{"compound": "CdHg4Se2Te3", "space_group": "I-4m2", "system": "(1 0 0) face, d_slab = 6.8 Å", "method": "MACE-MPA-0 (machine-learned potential)", "γ_surf [J/m^2]": 0.12}
{"compound": "Sr2HfBiO6", "space_group": "P2_1/c", "system": "(0 1 0) face, d_slab = 6.0 Å", "method": "HSE06", "remark": "doubtful: it includes the strain energy of another functional's geometry", "γ_surf [J/m^2]": 0.93}
{"compound": "V2In", "space_group": "I4/mmm", "system": "(1 1 0) face, d_slab = 11.2 Å", "method": "LDA", "remark": "doubtful: it includes the strain energy of another functional's geometry", "γ_surf [J/m^2]": 2.10}
{"compound": "ScNi2B2C", "space_group": "I4/mmm", "system": "(100) surface, 10.0 Å film", "method": "LDA", "remark": "doubtful: it includes the strain energy of another functional's geometry", "γ_surf [J/m^2]": 2.73}
{"compound": "Ir4Al", "space_group": "I4/m", "system": "(1 0 1) face, d_slab = 9.7 Å", "method": "PBEsol", "γ_surf [J/m^2]": 3.10}
{"compound": "TiNbO4", "space_group": "Pmma", "system": "(1 0 0) face, d_slab = 7.8 Å", "method": "PBEsol", "γ_surf [J/m^2]": 0.55}
{"compound": "CmCl3", "space_group": "P6_3/m", "system": "(0001) face, d_slab = 10.3 Å", "method": "PBEsol", "γ_surf [J/m^2]": 0.40}
{"compound": "Rh5Pt2", "space_group": "I4/mmm", "system": "(1 0 1) face, d_slab = 8.0 Å", "method": "PBEsol", "γ_surf [J/m^2]": 2.69}
{"compound": "RuPdAs", "space_group": "F-43m", "system": "(1 1 0) face, d_slab = 6.1 Å", "method": "r2SCAN+SOC", "remark": "doubtful: it includes the strain energy of another functional's geometry", "γ_surf [J/m^2]": 1.48}
{"compound": "YScSb2", "space_group": "Pmmn", "system": "(1 0 0) face, d_slab = 8.4 Å", "method": "HSE06", "remark": "doubtful: it includes the strain energy of another functional's geometry", "γ_surf [J/m^2]": 1.10}
{"compound": "PtPd3Au2", "space_group": "P4/mmm", "system": "(1 0 1) face, d_slab = 13.6 Å", "method": "HSE06", "remark": "doubtful: it includes the strain energy of another functional's geometry", "γ_surf [J/m^2]": 1.42}
{"compound": "Sc4Bi2O", "space_group": "I4/mmm", "system": "(1 0 0) face, d_slab = 8.6 Å", "method": "LDA", "remark": "doubtful: it includes the strain energy of another functional's geometry", "γ_surf [J/m^2]": 1.20}